Simulation summary

- a-In-Ga-O (cation ratio In:Ga = 2:1), In atom (bonded to 6 O; 2.58 Å from the defect) at interstitial H (charge -1; as a hydroxyl; nearest metals Ga at 2.4 Å, In at 2.5 Å, In at 2.6 Å, In at 2.6 Å and In at 2.9 Å): r2SCAN (remark: such values missed their lab check, which had only other elements; a learned potential made the glass; it may ionize in a larger cell; metals trap two of the electrons, and in HSE06 such forms are almost never as stable as charge +1) C_Q(¹¹⁵In) 129 MHz, EFG tensor asymmetry 0.56
- In-Ga-Zn oxide (amorphous, 10:1:1 metal atomic ratio), In atom (bonded to 5 O; 3.77 Å from the defect) at an O vacancy holding one H (charge -1; as H on metal; the missing O was bonded to 3 In; nearest metals In at 1.8 Å, In at 2.2 Å, In at 2.2 Å, In at 2.9 Å and In at 3.6 Å): HSE06 on r²SCAN geometries (remark: such values missed their lab check, which had only other elements; a learned potential made the glass; it may ionize in a larger cell; metals trap two of the electrons, and in HSE06 such forms are almost never as stable as charge +1) C_Q(¹¹⁵In) -146 MHz
- amorphous In-Ga oxide (In:Ga = 1:2), In atom (bonded to 6 O and 1 H; to 6 O without the defect; 2.11 Å from the defect) at an O vacancy with one H 2.3 Å away (charge -1; as H on metal; the missing O was bonded to 1 In and 3 Ga; the metals nearest to the vacant site are Ga at 1.6 Å, Ga at 1.7 Å, Ga at 2.3 Å, In at 2.7 Å and Ga at 3.3 Å): LAK on r²SCAN geometries (remark: such values missed their lab check, which had only other elements; a learned potential made the glass; metals trap two of the electrons, and in HSE06 such forms are almost never as stable as charge +1) C_Q(¹¹⁵In) 134 MHz
- amorphous In-Zn oxide (In:Zn = 2:1), In atom (bonded to 7 O at 2.15 to 2.50 Å), defect-free, quenched sample 4: r²SCAN with semicore states (remark: such values missed their lab check, which had only other elements; a learned potential made the glass) C_Q(¹¹⁵In) 151 MHz
- InGaZnO4 (amorphous, low density, 4.75 g/cm³), In atom (bonded to 6 O; 3.16 Å from the defect) at an O vacancy (charge +2; the missing O was bonded to 2 In and 1 Ga; nearest metals Ga at 2.1 Å, In at 2.3 Å, In at 3.2 Å, In at 3.2 Å and Zn at 4.0 Å): r2SCAN (remark: such values missed their lab check, which had only other elements; a learned potential made the glass; includes a lasting rearrangement of the glass) C_Q(¹¹⁵In) -284 MHz, EFG tensor asymmetry 0.56
- In-Ga-Zn oxide (amorphous, 3:2:1 metal atomic ratio), In atom (bonded to 6 O; 3.84 Å from the defect) at an O vacancy (charge +2; the missing O was bonded to 1 In and 2 Ga; nearest metals In at 2.2 Å, Ga at 2.4 Å, Ga at 3.2 Å, In at 3.7 Å and Ga at 3.8 Å): r2SCAN (remark: such values missed their lab check, which had only other elements; a learned potential made the glass) C_Q(¹¹⁵In) -139 MHz, EFG tensor asymmetry 0.69
- amorphous In-Ga-Zn oxide (In:Ga:Zn = 2:1:3), In atom (bonded to 6 O at 2.09 to 2.52 Å), defect-free, quenched sample 3: r²SCAN with semicore states (remark: such values missed their lab check, which had only other elements; a learned potential made the glass) C_Q(¹¹⁵In) 230 MHz
- a-In-Ga-O (cation ratio In:Ga = 3:1), In atom (bonded to 6 O at 2.07 to 2.36 Å), undefected host, quenched structure no. 8: r²SCAN with semicore states (remark: such values missed their lab check, which had only other elements; a learned potential made the glass) C_Q(¹¹⁵In) 272 MHz
- a-In-Zn-O (cation ratio In:Zn = 1:2), In atom (with a share of the trapped electrons; neighbours O at 2.10, 2.14 and 2.15 Å; nearest metal Zn at 2.64 Å; 2.72 Å from the defect) at interstitial H (charge -1; as a hydroxyl; nearest metals Zn at 2.2 Å, Zn at 2.4 Å, Zn at 2.5 Å, In at 2.7 Å and In at 2.7 Å): LAK on r²SCAN geometries (remark: such values missed their lab check, which had only other elements; a learned potential made the glass; metals trap two of the electrons, and in HSE06 such forms are almost never as stable as charge +1; includes a lasting rearrangement of the glass) C_Q(¹¹⁵In) -196 MHz, EFG tensor asymmetry 0.32
- amorphous In-Ga-Zn oxide (In:Ga:Zn = 2:1:2), In atom (bonded to 5 O; 2.85 Å from the defect) at interstitial H (charge -1; as a hydroxyl; nearest metals Zn at 2.6 Å, In at 2.6 Å, In at 2.9 Å, In at 2.9 Å and In at 3.0 Å): LAK on r²SCAN geometries (remark: such values missed their lab check, which had only other elements; a learned potential made the glass; it may ionize in a larger cell; metals trap two of the electrons, and in HSE06 such forms are almost never as stable as charge +1) C_Q(¹¹⁵In) 186 MHz
- a-In-Zn-O (cation ratio In:Zn = 5:1), In atom (bonded to 5 O at 2.04 to 2.29 Å), undefected host, quenched structure no. 7: LAK on r²SCAN geometries (remark: such values missed their lab check, which had only other elements; a learned potential made the glass) C_Q(¹¹⁵In) 215 MHz
- a-In-Ga-O (cation ratio In:Ga = 1:1), In atom (with a share of the trapped electrons; neighbours O at 2.13, 2.14, 2.24 and 2.35 Å; nearest metal In at 2.79 Å; 2.84 Å from the defect) at interstitial H (charge -1; as a hydroxyl; nearest metals Ga at 2.6 Å, In at 2.7 Å, In at 2.9 Å, In at 2.9 Å and Ga at 2.9 Å): LAK on r²SCAN geometries (remark: such values missed their lab check, which had only other elements; a learned potential made the glass; metals trap two of the electrons, and in HSE06 such forms are almost never as stable as charge +1) C_Q(¹¹⁵In) -263 MHz, EFG tensor asymmetry 0.46
- In-Ga-Zn oxide (amorphous, 5:1:6 metal atomic ratio), In atom (bonded to 7 O; 3.86 Å from the defect) at interstitial H (charge +1; as a hydroxyl; nearest metals Zn at 2.2 Å, In at 2.5 Å, Zn at 2.5 Å, In at 2.5 Å and In at 2.6 Å): LAK on r²SCAN geometries (remark: such values missed their lab check, which had only other elements; a learned potential made the glass) C_Q(¹¹⁵In) 133 MHz
- In-Ga-Zn oxide (amorphous, 3:1:1 metal atomic ratio), In atom (with a share of the trapped electrons; neighbours O at 2.10, 2.16, 2.21, 2.32 and 2.43 Å; nearest metal In at 2.93 Å; 2.58 Å from the defect) at interstitial H (charge -1; as a hydroxyl; nearest metals Ga at 2.5 Å, In at 2.6 Å, In at 2.6 Å, Ga at 2.6 Å and In at 3.1 Å): LAK on r²SCAN geometries (remark: such values missed their lab check, which had only other elements; a learned potential made the glass; metals trap two of the electrons, and in HSE06 such forms are almost never as stable as charge +1) C_Q(¹¹⁵In) 250 MHz, EFG tensor asymmetry 0.56
- a-In-Zn-O (cation ratio In:Zn = 1:3), In atom (bonded to 5 O; 2.85 Å from the defect) at interstitial H (charge -1; as a hydroxyl; nearest metals Zn at 2.5 Å, Zn at 2.6 Å, Zn at 2.7 Å, Zn at 2.7 Å and Zn at 2.8 Å): LAK on r²SCAN geometries (remark: such values missed their lab check, which had only other elements; a learned potential made the glass; it may ionize in a larger cell; metals trap two of the electrons, and in HSE06 such forms are almost never as stable as charge +1; includes a lasting rearrangement of the glass) C_Q(¹¹⁵In) 148 MHz
- amorphous In2O3, In atom (bonded to 6 O; 2.78 Å from the defect) at interstitial H (charge -1; as a hydroxyl; nearest metals In at 2.6 Å, In at 2.7 Å, In at 2.8 Å, In at 3.5 Å and In at 3.6 Å): LAK on r²SCAN geometries (remark: such values missed their lab check, which had only other elements; a learned potential made the glass; the structure isn't a minimum in HSE06; it may ionize in a larger cell; metals trap two of the electrons, and in HSE06 such forms are almost never as stable as charge +1; includes a lasting rearrangement of the glass) C_Q(¹¹⁵In) 249 MHz